Calculated properties

[LAK on r2SCAN geometries] amorphous InGaZnO4 of low density (5.24 g/cm³), O atom (neighbours Ga at 1.86 Å (which has 4 O), In at 2.08 Å (4 O), In at 2.12 Å (5 O); 2.5 Å from the defect) at an O vacancy (charge +1; the missing O was bonded to 1 In and 2 Zn; nearest metals Zn at 2.0 Å, In at 2.2 Å, Zn at 2.9 Å, Ga at 3.1 Å and Ga at 3.3 Å) (remark: a learned potential made the glass; it may ionize in a larger cell; this form is never the stable one in HSE06): local s spin magnetization inside the PAW sphere = 0.012 electrons, atomic p spin population (PAW sphere) = 0.034 electrons